Pt3RhCu2Al6 (#107), (001)-plane biaxial strain: -1% by PET-OMat-S (machine-learned potential) => strain energy per atom 1.137 meV per atom, mean in-plane normal stress in the tension-positive convention -1.244 GPa
MoPt3 (#221), at the lattice parameters of CrPt3 by LDA (remark: doubtful; without LO-TO splitting) => highest-frequency Γ mode without LO–TO splitting 199 1/cm
TaNb2Ag6In3 (#65) by PET-OMAD-S (machine-learned potential) (remark: doubtful: the cell isn't fully relaxed; without LO-TO splitting) => highest-frequency Γ mode without LO–TO splitting 191 1/cm
ZrFe3Co2 (Imm2) by r²SCAN-L => volume per atom 13.0 Å³ per atom